At the DFT-PBEsol level, the $\mathrm{S_{As}}$ defect in As1 Cd1 Ge1 P1 Sn1 (space group P1, No. 1) (1/7 substitution) shows a DOS within ~0.4 eV of E$_F$ of 0.153 states/eV per atom.
According to r²SCAN-L, In substituting for Pd (next to 4 Ag and 8 Pd) in Pd4Ag (space group C2/m) (1 in 28) has a DOS within ~0.4 eV of E$_F$ of 1.304 states/eV per atom.
At the r²SCAN+SOC level, the $\mathrm{Sn_{Si}}$ defect in calcium platinum silicide CaPtSi (space group P2$_1$3, No. 198) (1/16 substitution) shows a DOS within ~0.4 eV of E$_F$ of 0.271 states/eV per atom.
At the r²SCAN+SOC level, Al1 B1 Bi1 Ga4 N4 Sb1 (space group Cm, No. 8) shows a DOS within ~0.4 eV of E$_F$ of 0.213 states/eV per atom.